Relaxed structures from a DFT study of a free-standing (010) film of 6 cation layers cut from polar orthorhombic (Pca21) Hf0.5Zr0.5O2; polar axis c, Hf and Zr in alternate planes, 2×1 cell, bare, doped with 1 Si for Hf per 53 Å² cell

They can include metastable forms, forms that only their symmetry keeps from distorting, and reference structures, such as a clean host or a free molecule. Many lattices were held, and may come from another functional. Learned potentials proposed many of the starting structures, and made any amorphous part.

A film (11 Hf, 48 O, 1 Si and 12 Zr atoms), relaxed in r2SCAN+rVV10:
72
Lattice="10.1229 0 0 -0.0189 5.2481 0 0 0 29" pbc="T T F"
O 2.164 4.422 7.001
O 5.027 4.351 7.022
O 10.075 1.35 7.192
O 7.247 1.424 7.32
Zr 3.514 3.436 7.965
Hf 6.262 0.009 8.257
Hf 1.188 0.288 8.291
Zr 8.776 2.197 8.366
O 2.353 1.908 8.876
O 0.023 3.865 9.137
O 7.536 3.857 9.113
O 5.059 1.122 9.486
O 4.98 3.718 9.48
O 2.559 4.503 9.572
O 7.596 1.124 9.81
O 10.117 1.26 9.838
Hf 6.282 2.587 10.564
Hf 1.348 2.832 10.559
Zr 8.83 4.917 10.64
Zr 4.124 5.096 10.858
O 8.143 3.131 11.549
O 3.129 3.169 11.618
O 0.496 4.396 11.659
O 5.761 4.243 11.777
O 5.467 1.552 12.143
O 3.01 0.584 12.336
O 0.662 1.853 12.336
O 8.218 0.544 12.405
Hf 1.268 0.066 13.315
Zr 3.774 2.351 13.344
Zr 8.942 2.357 13.26
Hf 6.395 0.067 13.408
O 5.084 3.746 14.331
O 2.538 3.927 14.327
O 7.611 3.905 14.29
O 0.043 3.733 14.368
O 0.045 1.097 14.694
O 5.093 1.122 14.68
O 2.556 1.263 14.702
O 7.606 1.33 14.698
Zr 8.859 4.966 15.644
Hf 1.354 2.655 15.657
Hf 6.3 2.713 15.672
Zr 3.804 4.971 15.796
O 3.132 3.144 16.648
O 8.004 3.275 16.679
O 5.613 4.457 16.791
O 0.363 4.141 16.901
O 8.237 0.611 17.323
O 0.671 1.591 17.27
O 5.531 1.83 17.32
O 2.955 0.511 17.442
Zr 9.157 2.477 18.119
Hf 6.45 0.309 18.343
Zr 3.779 2.185 18.47
Hf 1.135 5.195 18.509
O 2.505 3.714 19.234
O 7.502 1.986 19.295
O 4.816 0.661 19.446
O 10.073 3.719 19.523
O 9.903 1.078 19.6
O 4.984 3.284 19.909
O 2.36 1.13 20.028
O 7.221 4.699 20.247
Hf 1.066 2.583 20.785
Zr 3.588 4.748 20.777
Zr 8.232 1.222 21.01
Si 6.148 3.678 21.034
O 6.905 2.487 21.793
O 2.174 3.822 21.832
O 9.774 1.948 21.999
O 5.207 4.605 21.977

A film (11 Hf, 48 O, 1 Si and 12 Zr atoms), relaxed in r2SCAN+rVV10:
72
Lattice="10.1229 0 0 -0.0189 5.2481 0 0 0 29.1" pbc="T T F"
O 2.123 4.435 7.018
O 4.985 4.366 7.042
O 10.029 1.362 7.208
O 7.202 1.442 7.341
Zr 3.472 3.452 7.986
Hf 6.218 0.025 8.278
Hf 1.145 0.301 8.307
Zr 8.733 2.211 8.385
O 2.307 1.924 8.89
O 7.494 3.872 9.137
O 10.101 3.878 9.152
O 5.015 1.141 9.503
O 4.942 3.739 9.502
O 2.517 4.522 9.587
O 7.552 1.141 9.833
O 10.072 1.274 9.855
Hf 6.237 2.602 10.587
Hf 1.304 2.846 10.573
Zr 8.784 4.93 10.658
Zr 4.084 5.114 10.88
O 8.09 3.149 11.58
O 3.089 3.188 11.624
O 0.453 4.415 11.667
O 5.707 4.247 11.815
O 5.425 1.553 12.159
O 2.958 0.612 12.342
O 8.167 0.551 12.427
O 0.61 1.877 12.353
Hf 1.215 0.086 13.318
Zr 3.745 2.378 13.346
Zr 8.885 2.368 13.289
Hf 6.364 0.072 13.443
O 2.496 3.951 14.31
O 5.049 3.749 14.36
O -0.014 3.757 14.378
O 7.571 3.925 14.369
O 10.108 1.1 14.692
O 5.062 1.153 14.698
O 2.521 1.289 14.711
O 7.568 1.349 14.724
Hf 1.285 2.675 15.611
Zr 8.791 4.988 15.725
Hf 6.276 2.719 15.759
Zr 3.805 5.01 15.768
O 3.046 3.227 16.636
O 5.614 4.499 16.738
O 7.997 3.242 16.768
O 0.309 4.109 16.93
O 0.615 1.534 17.18
O 8.044 0.599 17.367
O 5.51 1.815 17.426
O 3.035 0.631 17.453
Zr 9.17 2.374 18.176
Zr 3.733 2.373 18.405
Hf 1.195 5.169 18.424
Hf 6.348 0.241 18.51
O 2.688 3.974 19.124
O 5.089 3.915 19.27
O 9.783 0.702 19.356
O 7.568 1.9 19.502
O 0.285 3.349 19.569
O 2.245 1.436 19.947
O 4.983 1.269 19.957
O 7.396 4.563 20.257
Si 1.226 2.587 20.745
Zr 3.646 4.84 20.704
Hf 6.225 2.949 20.814
Zr 8.604 0.847 21.049
O 2.096 3.716 21.52
O 0.196 1.759 21.686
O 4.903 3.977 21.885
O 7.325 1.897 22.082

A film (11 Hf, 48 O, 1 Si and 12 Zr atoms), relaxed in r2SCAN+rVV10:
72
Lattice="10.1229 0 0 -0.0189 5.2481 0 0 0 28.8" pbc="T T F"
O 5.078 4.343 7.029
O 2.213 4.404 6.995
O 0.003 1.346 7.178
O 7.297 1.413 7.314
Zr 3.564 3.434 7.974
Hf 6.311 0.006 8.26
Hf 1.235 0.276 8.278
Zr 8.824 2.189 8.354
O 2.395 1.903 8.869
O 0.067 3.853 9.124
O 7.588 3.854 9.121
O 5.105 1.124 9.48
O 5.038 3.719 9.495
O 2.613 4.509 9.562
O 7.638 1.126 9.811
O 0.029 1.243 9.815
Hf 1.388 2.821 10.536
Hf 6.327 2.579 10.585
Zr 8.859 4.91 10.631
Zr 4.192 5.1 10.864
O 8.167 3.131 11.576
O 3.152 3.208 11.622
O 0.519 4.385 11.632
O 5.791 4.222 11.823
O 5.511 1.527 12.142
O 3.05 0.633 12.295
O 0.686 1.851 12.283
O 8.227 0.521 12.406
Hf 1.34 0.044 13.236
Zr 8.978 2.318 13.263
Zr 3.83 2.383 13.326
Hf 6.47 0.041 13.463
O 5.131 3.734 14.346
O 2.581 3.964 14.307
O 0.079 3.657 14.382
O 7.681 3.927 14.45
O 0.083 0.991 14.538
O 5.144 1.137 14.665
O 2.596 1.32 14.675
O 7.675 1.343 14.75
Hf 1.327 2.644 15.664
Hf 6.334 2.7 15.738
Zr 3.825 5.034 15.745
Zr 9.033 4.975 15.723
O 3.078 3.27 16.638
O 5.65 4.464 16.696
O 0.527 4.229 16.847
O 0.062 1.553 16.934
O 8.1 3.115 16.913
O 2.826 0.72 17.336
O 5.407 1.763 17.308
O 8.085 0.461 17.426
Si 8.721 1.96 17.899
Zr 1.058 0.193 18.446
Zr 3.658 2.381 18.394
Hf 6.237 0.198 18.461
O 7.48 1.918 19.171
O 9.836 1.85 19.189
O 2.358 3.906 19.178
O 4.882 3.945 19.163
O 2.304 1.392 19.835
O 4.961 1.304 19.86
O 10.07 4.572 19.983
O 7.271 4.597 20.064
Hf 1.046 2.977 20.686
Hf 6.2 2.955 20.664
Zr 3.619 4.916 20.677
Zr 8.664 0.881 20.76
O 7.277 1.802 21.805
O 10.11 1.757 21.782
O 4.961 4.016 21.762
O 2.199 4.111 21.772

A film (11 Hf, 48 O, 1 Si and 12 Zr atoms), relaxed in r2SCAN+rVV10:
72
Lattice="10.1229 0 0 -0.0189 5.2481 0 0 0 29" pbc="T T F"
O 2.197 4.399 7.021
O 5.061 4.337 7.055
O 10.098 1.325 7.21
O 7.271 1.408 7.355
Zr 3.547 3.422 7.994
Hf 1.218 0.266 8.307
Hf 6.273 5.238 8.295
Zr 8.806 2.177 8.389
O 2.379 1.891 8.888
O 0.051 3.842 9.151
O 7.57 3.839 9.154
O 5.088 1.103 9.521
O 5.02 3.703 9.516
O 2.594 4.491 9.59
O 7.627 1.109 9.849
O 0.02 1.237 9.851
Hf 6.306 2.563 10.605
Hf 1.38 2.809 10.572
Zr 8.86 4.897 10.664
Zr 4.157 5.075 10.896
O 3.163 3.149 11.626
O 8.151 3.117 11.598
O 0.533 4.383 11.654
O 5.762 4.194 11.853
O 5.508 1.503 12.177
O 3.028 0.588 12.345
O 0.666 1.833 12.336
O 8.232 0.493 12.45
Hf 1.283 0.054 13.313
Zr 8.954 2.323 13.288
Zr 3.825 2.35 13.356
Hf 6.44 0.023 13.472
O 0.046 3.709 14.318
O 2.577 3.93 14.284
O 5.143 3.698 14.391
O 7.666 3.892 14.453
O 0.05 1.077 14.68
O 5.136 1.117 14.704
O 2.577 1.275 14.707
O 7.652 1.314 14.765
Hf 1.305 2.659 15.619
Zr 3.842 4.984 15.726
Hf 6.406 2.699 15.793
Zr 8.901 4.979 15.754
O 3.147 3.186 16.586
O 0.633 4.43 16.585
O 5.789 4.507 16.699
O 8.232 3.162 16.95
O 0.389 1.812 17.252
O 2.993 0.59 17.391
O 5.534 1.801 17.381
O 8.226 0.657 17.466
Si 9.014 2.198 18.173
Zr 3.706 2.322 18.341
Zr 1.057 5.232 18.335
Hf 6.373 0.245 18.455
O 9.869 3.551 19.076
O 2.408 3.807 19.099
O 4.933 3.965 19.125
O 9.83 1.107 19.413
O 7.614 2.033 19.36
O 2.342 1.321 19.804
O 5 1.293 19.858
O 7.265 4.651 20.207
Hf 0.988 2.718 20.51
Zr 3.525 4.89 20.566
Hf 6.102 3.006 20.67
Zr 8.449 0.941 21.042
O 1.841 4.231 21.463
O 4.747 3.947 21.752
O 9.983 1.88 21.872
O 7.085 1.917 21.979

A film (11 Hf, 48 O, 1 Si and 12 Zr atoms), relaxed in r2SCAN+rVV10:
72
Lattice="10.1229 0 0 -0.0189 5.2481 0 0 0 29" pbc="T T F"
O 2.296 4.409 7.025
O 5.146 4.347 7.056
O 0.043 1.323 7.213
O 7.343 1.445 7.345
Zr 3.643 3.442 8.013
Hf 6.362 0.031 8.289
Hf 1.3 0.268 8.296
Zr 8.878 2.196 8.383
O 2.459 1.902 8.863
O 0.139 3.849 9.135
O 7.651 3.874 9.105
O 5.148 1.146 9.513
O 5.106 3.759 9.532
O 2.67 4.502 9.613
O 7.691 1.13 9.845
O 0.107 1.243 9.853
Hf 1.499 2.802 10.546
Hf 6.362 2.597 10.611
Zr 8.935 4.912 10.617
Zr 4.27 5.109 10.944
O 8.228 3.119 11.496
O 3.27 3.113 11.617
O 0.581 4.295 11.659
O 5.899 4.245 11.882
O 5.541 1.504 12.144
O 0.792 1.74 12.328
O 3.099 0.528 12.398
O 8.388 0.436 12.463
Zr 9.098 2.381 13.128
Hf 1.275 5.242 13.308
Zr 3.915 2.346 13.374
Hf 6.57 0.158 13.526
O 7.452 2.001 14.247
O 0.129 3.659 14.279
O 2.627 3.905 14.272
O 5.262 3.74 14.388
O 5.117 1.109 14.7
O 2.504 1.277 14.682
O 10.034 0.994 14.794
O 7.821 4.58 15.036
Hf 1.34 2.649 15.575
Zr 3.828 4.995 15.686
Si 9.017 0.159 15.845
Zr 6.492 2.848 15.947
O 2.986 3.238 16.636
O 8.197 1.285 16.741
O 5.415 4.471 16.777
O 10.049 4.504 16.821
O 0.659 1.908 17.314
O 2.927 0.573 17.366
O 5.496 1.736 17.393
O 7.552 3.818 17.59
Zr 9.043 2.641 18.223
Zr 3.702 2.292 18.337
Hf 1.173 0.074 18.429
Hf 6.315 0.025 18.475
O 2.449 3.799 19.19
O 4.973 3.803 19.233
O 7.531 1.63 19.364
O 9.944 1.188 19.463
O 10.05 3.881 19.573
O 2.38 1.237 19.845
O 4.971 1.131 19.915
O 7.325 4.363 20.266
Hf 1.113 2.651 20.739
Zr 3.643 4.761 20.683
Hf 6.158 2.746 20.753
Zr 8.574 0.659 20.99
O 2.079 4.042 21.714
O 4.864 3.756 21.832
O 10.084 1.625 21.934
O 7.24 1.648 21.975

A film (11 Hf, 48 O, 1 Si and 12 Zr atoms), relaxed in r2SCAN+rVV10:
72
Lattice="10.1229 0 0 -0.0189 5.2481 0 0 0 29" pbc="T T F"
O 5.017 4.333 7.005
O 2.162 4.407 6.993
O 10.035 1.321 7.178
O 7.212 1.435 7.308
Zr 3.516 3.429 7.957
Hf 6.232 0.014 8.248
Hf 1.156 0.26 8.265
Zr 8.744 2.193 8.352
O 2.338 1.884 8.825
O 0.013 3.848 9.127
O 7.518 3.866 9.078
O 5.013 1.117 9.468
O 4.959 3.735 9.477
O 2.52 4.482 9.587
O 7.562 1.129 9.797
O 10.098 1.237 9.82
Hf 1.402 2.795 10.508
Hf 6.217 2.567 10.559
Zr 8.796 4.917 10.611
Zr 4.095 5.087 10.897
O 8.037 3.151 11.504
O 3.13 3.092 11.615
O 0.374 4.175 11.745
O 5.693 4.187 11.83
O 5.434 1.481 12.097
O 0.732 1.649 12.234
O 3.002 0.502 12.391
O 8.232 0.497 12.391
Zr 9.203 2.475 12.984
Hf 6.377 0.057 13.398
Zr 3.828 2.32 13.418
Hf 1.231 5.206 13.389
O 0.119 3.632 14.31
O 2.61 3.896 14.305
O 7.583 1.907 14.388
O 5.267 3.656 14.401
O 5.029 1.011 14.586
O 9.952 1.026 14.664
O 2.433 1.244 14.72
O 7.694 4.655 14.927
Si 8.464 0.791 15.3
Hf 1.323 2.712 15.741
Zr 3.814 4.986 15.75
Zr 6.555 3.012 16.111
O 3.11 3.165 16.649
O 8.151 1.422 16.747
O 5.49 4.589 16.806
O 0.394 4.049 17.078
O 0.648 1.553 17.216
O 5.574 1.814 17.413
O 3.05 0.532 17.469
O 7.701 3.909 17.622
Zr 9.258 2.676 18.221
Zr 3.793 2.266 18.433
Hf 1.252 0.002 18.494
Hf 6.432 0.087 18.543
O 2.533 3.728 19.262
O 5.067 3.823 19.255
O 7.657 1.666 19.363
O 10.087 1.258 19.506
O 10.101 3.902 19.751
O 5.096 1.152 19.939
O 2.507 1.202 19.957
O 7.395 4.425 20.285
Zr 3.746 4.748 20.735
Hf 1.228 2.624 20.839
Hf 6.292 2.774 20.773
Zr 8.71 0.669 20.996
O 2.233 4.001 21.797
O 5.011 3.778 21.868
O 0.105 1.539 22.007
O 7.396 1.692 21.982

A film (11 Hf, 48 O, 1 Si and 12 Zr atoms), relaxed in r2SCAN+rVV10:
72
Lattice="10.1229 0 0 -0.0189 5.2481 0 0 0 28.8" pbc="T T F"
O 5.105 4.218 7.049
O 2.226 4.316 6.979
O -0.002 1.261 7.161
O 7.301 1.271 7.34
Zr 3.565 3.345 7.98
Hf 1.239 0.191 8.255
Hf 6.273 5.148 8.309
Zr 8.817 2.058 8.365
O 2.372 1.828 8.869
O 0.061 3.731 9.113
O 7.575 3.715 9.177
O 5.071 1.078 9.448
O 5.006 3.672 9.528
O 2.603 4.437 9.533
O 0.006 1.11 9.78
O 7.61 1.011 9.874
Hf 1.396 2.758 10.535
Hf 6.292 2.516 10.595
Zr 8.882 4.759 10.607
Zr 4.142 5.084 10.894
O 3.144 3.254 11.62
O 0.571 4.379 11.561
O 8.246 2.976 11.685
O 5.887 4.249 11.753
O 2.813 0.744 12.145
O 5.322 1.467 12.065
O 0.363 1.912 12.214
O 8.369 0.395 12.437
Si 8.836 1.954 12.912
Zr 1.094 0.172 13.223
Zr 3.704 2.363 13.326
Hf 6.433 0.124 13.411
O 7.386 2.021 13.884
O 5.02 3.808 14.203
O 2.454 3.936 14.198
O 9.792 1.541 14.376
O 10.106 4.224 14.548
O 2.37 1.297 14.636
O 5.059 1.185 14.663
O 7.415 4.553 14.958
Hf 1.142 2.809 15.502
Hf 6.3 2.764 15.6
Zr 3.746 4.978 15.682
Zr 9.032 0.153 15.9
O 8.022 2.05 16.48
O 2.916 3.206 16.563
O 5.421 4.348 16.705
O 0.37 1.447 16.927
O 0.294 4.073 17.03
O 5.446 1.717 17.271
O 2.925 0.576 17.374
O 7.998 4.67 17.605
Zr 8.96 2.84 18.103
Zr 3.712 2.34 18.282
Hf 6.233 0.107 18.416
Hf 1.181 0.13 18.469
O 7.511 1.759 19.193
O 2.412 3.804 19.179
O 4.945 3.84 19.182
O 10.024 1.55 19.311
O 2.392 1.283 19.844
O 10.002 4.178 19.758
O 4.982 1.193 19.854
O 7.279 4.437 20.15
Hf 1.112 2.76 20.73
Hf 6.195 2.795 20.703
Zr 3.659 4.801 20.67
Zr 8.667 0.702 20.751
O 2.156 4.074 21.737
O 0.02 1.559 21.821
O 7.334 1.658 21.813
O 4.921 3.822 21.791
